Computed values

dissociation of adsorbed SiH into H* and Si* on Mo(110) at a Si precoverage of 14.3 nm⁻², in-plane cell area 1.12 nm²
functional: r2SCAN+rVV10//rev-vdW-DF2
remark: the same calculation in rev-vdW-DF2 missed its lab check on clean surfaces' barriers; the surface itself rearranges; the layer rearranges into a higher form than its reference, and a lower one may exist
reverse activation barrier from the separately adsorbed products: 0.68 eV